{"formula": "SnZrF6", "sg": "P2/c", "xc": "derived from perturbation theory for the dielectric response (r²SCAN)", "maximum principal refractive index n_max": 1.79, "largest principal value of Z*(Zr) [e]": 5.49}
{"formula": "InPb2AgS4", "sg": "C2/m", "xc": "derived from perturbation theory for the dielectric response (r²SCAN)", "maximum principal refractive index n_max": 3.41, "mean Born dynamical charge on In [e]": 4.40}
{"formula": "ZrNI", "sg": "C2/c", "xc": "derived from perturbation theory for the dielectric response (r²SCAN)", "maximum principal refractive index n_max": 2.61, "largest principal value of Z*(Zr) [e]": 6.69}